DFT results

formula & symmetry & system & functional & result \\
\hline
InGaO3 & R-3, #148 & ε_biax = -1.6% in the (0001) plane & PBE+D3(BJ) & electron effective mass 0.19 electron masses \\
BiTiAl2O6 & R3, #146 & - & GGA-PBEsol & density 6.519 g/cm³; mean distance to the nearest neighbour 1.952 Å; lattice constant a 5.191 Å; lattice constant c 13.32 Å; mean distance from the Ti site to its 6 nearest neighbours 2.079 Å \\
Ni3Ag3GaBi & Pmm2, #25 & 10 GPa & PET-OMat-S (machine-learned potential) & volume 15 Å³ per atom \\
ZrNbN2 & P-6m2, #187 & ε_biax = -0.5% in the (0001) plane & r²SCAN & volume 11 Å³ per atom \\
Hf4ZrN5 & R-3m, #166 & - & r²SCAN & density of states within about 0.2 eV of the Fermi level 0.319 states/eV per atom \\
TlAlAs2 & P4/mmm, #123 & - & PBE+D3(BJ) & volume 22 Å³ per atom \\
Ti2PbCN2 & P3m1, #156 & - & GGA-PBEsol & volume 12 Å³ per atom \\
Mo2Co2NiSi4 & P3m1 & +1.5% biaxial strain in the (0001) plane & LAK & density of states within about 0.2 eV of the Fermi level 0.584 states/eV per atom \\